DFT results

* bilayer of GaSe-type GaInTe2 (Te-Ga-In-Te from the bottom) on GaSe-type GaInTe2 (Te-In-Ga-Te from the bottom) sliding from AbbA BccB to AbbA CaaC stacking, bottom-up stacking notation, uppercase anions: LDA (remark: not checked against measurements) monolayer 2D elastic constant C11 55.7 N/m, monolayer 2D elastic constant C12 13.8 N/m